Simulation summary

Calculations on a Ga atom (bonded to 4 O at 1.86 to 1.96 Å) in amorphous In-Ga-O with In:Ga = 1:1 (quenched structure 8, no defects) with r²SCAN (remark: such values missed their lab check; a learned potential made the glass) yield a nuclear quadrupole coupling constant C_Q of ⁷¹Ga of 19.4 MHz and a quadrupole asymmetry parameter η of 0.83.

Calculations on the reaction Si-CH3 + HBr → Si-Br + CH4 of one molecule with one Si-CH3 bond in porous organosilicate glass (SiCOH) with two methyl groups to three Si (modelled as Si27C18O45H54) (mean over 3 typical bonds) with r2SCAN+rVV10 (remark: barely checked against measurements; the glass is a bond-switching model; probably about 0.2 eV too low, to judge by coupled cluster on molecules) yield a TS energy (relative to the isolated molecule and bare glass) of 1.50 eV and an activation energy relative to the molecule's lowest-energy state next to the bond of 1.87 eV.

Calculations on a complex of La replacing Hf and Y replacing Hf (La(Hf)–Y(Hf)) in polar orthorhombic HfO₂ (Pca2₁) (charge -1, spin 1/2, about C1 symmetry, nucleus: O with 3 Hf at 2.11 to 2.24 Å and 1 La at 2.43 Å, 4.59 Å from the atom with the most spin) with HSE06 (remark: this charge is never the stable one; the electron may be partly the host's own) yield a smallest-magnitude principal value of the ¹⁷O hyperfine tensor of -0.87 MHz, a ¹⁷O principal hyperfine coupling constant (middle by magnitude) of -0.90 MHz, a ¹⁷O HFC principal value A_ii (greatest in magnitude) of -8.68 MHz and a core-polarization contribution to the ¹⁷O isotropic hyperfine coupling constant of 2.15 MHz.

With r²SCAN, we obtain for an O atom (bonded to 3 In and 1 Ga; 3.83 Å from the defect) at interstitial H (charge -1; as H on metal; nearest metals In at 1.9 Å, In at 2.0 Å, Ga at 3.0 Å, Ga at 3.2 Å and In at 3.4 Å) in amorphous 2:3:1 indium-gallium-zinc oxide (remark: not checked against measurements; a learned potential made the glass; the structure isn't a minimum in HSE06; usually not the lowest form at this charge; without the cell's charged background, about 0.2 eV higher per unit of positive charge; with the core hole its sign may differ) an initial-state ΔBE(O 1s) vs. the O mean in the defect-free film of 0.59 eV and an O 1s binding energy shift in the initial-state approximation, relative to the same atom without the defect of -0.39 eV.

Calculations on the band of the antisymmetric C-H stretch of CH3 bonded to C (2 modes per cell) at the reacting site after the step O-H* + SiMe3(OEt) → O-SiMe2(OEt)* + CH4 on amorphous SiO2 with 4.1 OH per nm² (1.5 nm² cell) with PBEsol (remark: not checked against measurements; one small patch, and a learned potential made the glass; the product may have lower forms) yield an infrared band strength per cell for out-of-plane polarisation of 8.7 km/mol.

With r²SCAN, we obtain for the recoil ejection of TiCl from the surface of chlorinated rutile TiO2(110), with 2.6 terminal Cl and 2.6 bridging Cl per nm² (center-of-mass impulse on TiCl along the outward normal, with its Ti atom 2.21 Å below the highest atom and 5 Ti-O bonds to the substrate, cell area 1.15 nm², T = 0 K) a mean Ti–O anchoring bond length, pre-kick of 2.03 Å, a Ti-Cl bond length within the group before the kick of 2.21 Å, a pre-recoil total Bader charge of the fragment of 1.73 e, an atoms-in-molecules (AIM) charge on the kicked Ti before the impulse of 2.22 e and a pre-recoil average Bader net charge of the oxygen atoms bonded to it of -1.15 e.

With harmonic transition-state theory on RPBE//rev-vdW-DF2, we obtain for SiF₂I₂* → SiFI₂* + F* on the Ni/Si-terminated NiSi(010) surface (lattice parameters b < a < c) (remark: the path may rise further; only an estimate, as no saddle converged) a log10 of the backward rate constant in site⁻¹ s⁻¹ at 300 °C and unit coverages of 0.5 and a log10 of the reaction probability per incident gas molecule at 300 °C of -11.4.

Calculations on a complex of a substitutional Al impurity and a substitutional S impurity (Al(C)–S(C)) in diamond (C) (minimum-energy configuration at every charge state) with DD-r2SCAN yield a relaxation volume at charge +1, Fermi level at the top of the valence band of 16.6 Å3, a relaxation volume for q = +1, E_F at the CBM of 17.5 Å3, a slope of defect formation energy vs. (001) biaxial tensile strain, charge state +1, Fermi level at VBM of -868 meV/%, a rate of change of the formation energy with uniaxial-stress tensile strain along [110], q = +1, Fermi energy at the valence band edge, lowest value over orientations of -503 meV/% and a strain coefficient of the formation energy (tension positive) for uniaxial loading along [110] with free lateral relaxation, most positive over orientations, charge +1, Fermi level at E_V of -357 meV/%.

With ωB97X-D3(BJ), we obtain for gaseous YCp2(SH)⁺ (doublet, cation of: bis(cyclopentadienyl)(sulfanyl)yttrium) a zero point energy (ZPE) of 4.839 eV.

Calculations on V_O in TiN(001)/m-HfO₂(010)/TiN(001) with 7.5 additional O/nm² (in m-HfO₂, 7.1 Å from the outermost atomic plane of the electrode at interface 1, coordinated by 4 Hf, 9.4×10¹³ cm⁻²) with r²SCAN (remark: one site in one model; only metastable here; a lone defect's would differ; not checked against measurements) yield a defect formation energy, E_F set by the metal electrode, μ from the total energy of the O₂ molecule of 6.22 eV, a scavenging energy to move this site's O into the electrode (negative if favourable), on an inner site of the electrode's N, which is pushed towards the interface or into it of 5.52 eV, an E_scav(O), this site → pre-existing V_N in the electrode (negative = exothermic) of 1.04 eV and an E(O moved to nearer interface) − E(O at this site) of 3.91 eV.

With HSE06, we obtain for F_i near the a-HfO₂/a-InGaZn₄O₇ interface (amorphous InGaZn₄O₇ layer, 0.4 Å away from interface 2, bonded to 2 hafnium atom(s) when the charge is +1 and 1 when it is -1) (remark: one site in one model; one charge is only metastable; the glass itself may hold the carrier; includes a wider rearrangement of the stack; involves a charge at which the stack's own anions bond to each other; the defect moves or rebonds away from this site; not converged with the cell's size; this method missed its lab check; includes rebonding) a ΔQ (+1/0) of 18.2 amu^½ Å.

Calculations on a complex of C replacing O and a H interstitial (C(O)–Hᵢ) in corundum (Al₂O₃) (spin magnetic moments of 0 and 1 μB in charge states +3 and +2, respectively, metastable in charge state +2) with r²SCAN (remark: it has rearranged away from the named sites; one charge is never the lowest (negative U); such values missed their lab check) yield a reorganization energy in charge state +3, from the optimized geometry of charge state +2 of 2.61 eV and a reorganization energy in charge state +2, from the optimized geometry of charge state +3 of 4.16 eV.

Calculations on a Zn atom (bonded to 4 O at 1.98 to 2.02 Å) in amorphous In-Zn-O with In:Zn = 1:2 (quenched structure 3, no defects) with r²SCAN (remark: such values missed their lab check; a learned potential made the glass) yield a ⁶⁷Zn NQCC (C_Q) of 42.6 MHz and a quadrupole asymmetry parameter η of 0.08.

With r²SCAN, we obtain for S trapped at a vacancy of Ta in TaSi2 (P6222) (S next to 5 Si and 1 Ta) (remark: rough, from a coarse k-mesh) a V_rel of 5.1 Å3.

With CCSD(T)//ωB97X-D3(BJ), we obtain for the gas-phase ion-pair formation e⁻ + SiCl3(OSiMe3) → SiCl2(OSiMe3)⁺ + Cl⁻ + e⁻ (remark: not checked against measurements) an E_th (thermochemical, 0 K) of 8.27 eV.

Calculations on interstitial O at the Σ5 (310)[001] symmetric tilt grain boundary in bcc Mo (1 O/(0.31 nm² GB), tension ⊥ GB, T = 0 K, fixed lateral cell, 52-site bicrystal, min. width 5.2 Å, GB–GB distance 13 Å, ε vs. clean bicrystal length, tension > 0) with r²SCAN yield a σ_n at ε = 0% of -3.2 GPa, a σ_n at ε = 3% of 8.9 GPa, a σ_n at ε = 6% of 16.3 GPa and a σ_n at ε = 9% of 20.8 GPa.

With PBEsol at r2SCAN's lattice, we obtain for N on O's site next to interstitial H in rutile GeO2 (P42/mnm) (charge 0, Cs symmetry, local vibrational mode: the 2nd highest of 3, a bend or wag of H across its bond to N) a harm. freq. of 1307 cm-1.

With r²SCAN, we obtain for AlP (F-43m) with Sn on 3.12% of the Al sites (7.6×10²⁰ cm⁻³) (periodic array of neutral dopants, at the undoped r2SCAN lattice, no spin-orbit coupling) (remark: the same calculation in HSE06 missed its lab check) an optical mass m_opt of the unperturbed host bands filled to the same electron concentration of 0.422 m_0 and an unscreened plasma frequency ħω_p (rigid-band model of the undoped host, same electron density) of 1.58 eV.

Calculations on an O atom (bonded to 3 In and 1 Ga; 3.69 Å from the defect) at interstitial H (charge -1; as a hydroxyl; nearest metals Ga at 2.6 Å, In at 2.7 Å, In at 2.7 Å, Zn at 2.8 Å and Zn at 2.8 Å) in amorphous 3:1:2 indium-gallium-zinc oxide with HSE06 on r2SCAN geometries (remark: such values missed their lab check; a learned potential made the glass; metals trap two of the electrons, and in HSE06 such forms are almost never as stable as charge +1; includes a lasting rearrangement of the glass) yield a ¹⁷O quadrupolar coupling constant C_Q of 2.56 MHz.

With r2SCAN+rVV10 on rev-vdW-DF2 geometries, we obtain for an ordered monolayer of the amine C4H11N (R-NH2 → RNH2*, R = butyl) on bare ZnO(10-10) in the wurtzite structure (Γ = 3.98 molecules nm⁻², 2/cell) (remark: this kind of calculation missed its lab check; such changes were mostly too negative) a change in work function after coating, taken as the vacuum-level step with band bending neglected of -2.45 eV.

With ωB97M-V//r2SCAN+rVV10, we obtain for the reaction La(tfac)2* + F* + Htfac(g) → La(tfac)3* + HF(g) (tfac = trifluoroacetylacetonate) at a top La atom (originally bonded to 9 F) on LaF3(0001) (1.33 nm² cell) (remark: not checked against measurements; a state may be metastable) a reaction energy of the ligand uptake step of 0.27 eV.

With r2SCAN+rVV10, we obtain for the removal of one surface atom as NH3(g) on HF-dosed β-Si₃N₄(10-10) with 4.5 nm⁻² NH₂ and 4.5 nm⁻² NH, at HF coverage 3.0 nm⁻² (1.32 nm² surface cell) (remark: not checked against measurements; an upper bound) a minimum removal energy over the sites sampled, any ligands coming from the surface of 0.46 eV.

With rev-vdW-DF2, we obtain for AlCl₃* dissociation to AlCl₂* and Cl* on the Al/Ir-terminated IrAl(110) surface at a preadsorbed PF₃ coverage of 2.9 nm⁻² (surface cell area 1.02 nm²) (remark: this method missed its lab check on clean surfaces' barriers; the clean surface's value is doubtful) a change in apparent activation energy relative to the clean surface, both measured from the gas phase of 0.09 eV.

Calculations on W(CO)₆ adsorbed on single-layer WSe₂ without a substrate (0.66 intact molecules per nm²) with r2SCAN+rVV10 yield a total Bader charge summed over the adsorbate atoms, net of nuclear charge of -0.04 e and a VL shift upon adsorption of -0.03 eV.

With r2SCAN+rVV10, we obtain for the reaction Si-O + HCl → Si-Cl + H-O of one molecule with one Si-O bond in HfSiO₄ glass (initial state with the molecule next to one representative site: d(Si–O) = 1.62 Å, ∠Si–O–Si = 138°, attacked Si neighbors 4 O, leaving O neighbors 2 Si) (remark: a learned potential made the glass; other bonds change too) an attacked-Si Bader charge of 3.26 e, a net atomic charge of the leaving O from Bader analysis of -1.59 e, a q_Bader(Cl of the molecule) of -0.45 e and a QTAIM charge of the transferred H atom of 0.43 e.

Calculations on gaseous VO2Cl (name: chlorodioxovanadium) with binary-encounter-Bethe (BEB) theory on Hartree-Fock orbitals with an ωB97M-V threshold (remark: not checked against measurements; its ionization threshold is unsure) yield a 12 eV total electron ionisation (EI) cross-section of 0.0178 Å².

With DD-PBE0 on HSE06 geometries, we obtain for La on Zr's site next to La on Zr's site in HfZrO4 (Pc) (polar orthorhombic phase, Hf and Zr in alternate (001) planes, charge -1, spin 1/2, about C1 symmetry, nucleus: Zr with 7 O at 2.02 to 2.28 Å, 2.12 Å from the atom with the most spin) (remark: this charge is never the stable one) a ⁹¹Zr nuclear quadrupole coupling constant (NQCC) of 39.8 MHz and a net unpaired spin inside the atomic Voronoi polyhedron of -0.013 electrons.

With r²SCAN, we obtain for an O atom (bonded to 1 Ga and 2 Zn; to 1 Ga and 3 Zn without the defect; 3.29 Å from the defect) at an O vacancy holding one H (charge +1; as H on metal; the missing O was bonded to 3 Ga; nearest metals Ga at 1.8 Å, Ga at 1.9 Å, Ga at 2.5 Å, Zn at 3.4 Å and Zn at 3.6 Å) in amorphous Ga-Zn-O with Ga:Zn = 1:2 (remark: such values missed their lab check; a learned potential made the glass; includes a lasting rearrangement of the glass) a ¹⁷O quadrupolar coupling constant C_Q of 5.60 MHz and a quadrupole asymmetry parameter η of 0.35.

With rev-vdW-DF2, we obtain for a lone Os adatom on an octahedrally coordinated (1T) ZrS₂ monolayer (remark: the same calculation in r2SCAN+rVV10 missed its lab check on barriers) an E_d (hopping, easiest direction) of 0.720 eV.

Calculations on Ir replacing Ga (Ir(Ga)) in β-Ga₂O₃ (C2/m) (charge +2, spin 1, on the Ga site with 6 O at a mean 2.00 Å, about Cs symmetry, nucleus: Ga with 6 O at 1.90 to 2.21 Å, 3.17 Å from the atom with the most spin, mean of 2 alike) with PBEsol on HSE06 geometries (remark: the isotropic part lacks core polarization) yield a ⁶⁹Ga isotropic hyperfine coupling of 25.3 MHz and a dipolar hyperfine coupling T(⁶⁹Ga) (A∥ = A_iso + 2T) of 1.62 MHz.

Calculations on an O atom (bonded to 3 In; 3.26 Å from the defect) at interstitial H (charge -1; as a hydroxyl; nearest metals Zn at 2.5 Å, In at 2.6 Å, In at 2.8 Å, In at 2.9 Å and In at 3.3 Å) in amorphous 10:1:1 indium-gallium-zinc oxide with r²SCAN (remark: not checked against measurements; a learned potential made the glass; it may ionize in a larger cell; metals trap two of the electrons, and in HSE06 such forms are almost never as stable as charge +1; without the cell's charged background, about 0.2 eV higher per unit of positive charge; with the core hole its sign may differ) yield an initial-state ΔBE(O 1s) vs. the O mean in the defect-free film of -0.45 eV and an O 1s binding energy shift in the initial-state approximation, relative to the same atom without the defect of 0.14 eV.

Calculations on the hydrogen interstitial (H_i) in the vicinity of the Al₂O₃–4H-SiC(0001) interface (C-face (000-1) 4H-SiC/a-Al₂O₃ interface 2, 2.4 Å on the Al₂O₃ side, bonded to 1 O in the +1 state and to 2 Al in the -1 state) with TASK (remark: one site in one model; the H stays a proton, with its electrons on the stack's own atoms; its depth differs with its charge; the same calculation in HSE06 missed its lab check) yield a spacing of the (q/q−1) and (q+1/q) charge transition levels, U_eff = ε(q/q−1) − ε(q+1/q), at q = 0 of -5.72 eV.